Computed values

NbSn₂S₆ (#12) (uniaxial strain ∥ [001]: -3%) was studied in HSE06+D3(BJ), where its computed band gap equals 0.00 eV.